Calculated properties

PET-OMAD-S (machine-learned potential) gives Cs2NaGaF6 (Fm-3m) a longitudinal wave velocity of the polycrystalline aggregate of 3.707 km s⁻¹, an aggregate shear-wave velocity VS of 2.044 km s⁻¹ and a ΘD (elastic) of 268.0 K. DFT-PBE gives rock salt SnSe (Fm-3m, No. 225) a longitudinal wave velocity of the polycrystalline aggregate of 3.863 km s⁻¹, an aggregate shear-wave velocity VS of 2.235 km s⁻¹ and a ΘD (elastic) of 243.7 K. As measured, SnSe (Pnma) has a longitudinal speed of sound of 2730 m/s, or 2.73 km/s (ultrasonic pulse echo) and a transverse speed of sound of 1250 m/s (ultrasonic pulse echo). As measured, SnSe (orthorhombic distorted rock salt, Pnma) has a Debye temperature of 188 K (300 K).